rVV10 gives PbFCl-type SrFBr(100) (10.4-Å-thick slab) an electron affinity of 2.0 eV.

GGA-PBE gives ordered Mg₀.₅Zn₀.₅Se(112̄0) (space group #160) (8.3-Å-thick slab) an electron affinity of 3.7 eV.